- (2×2)-O_fcc/Ir(111) at θ_O = 0.25, surface O atom (bonded to 3 Ir, and to Si of the adsorbate; 0.2 Å above the adsorbate-free surface's top heavy atom) beside intact adsorbed SiH2I2, coverage 0.98 per nm²: r2SCAN+rVV10 (remark: at best metastable, as a reacted form is lower) shortest bond length O-Ir 2.12 Å, longest bond length O-Ir 2.17 Å, bond length O-Si (to the adsorbate) 1.81 Å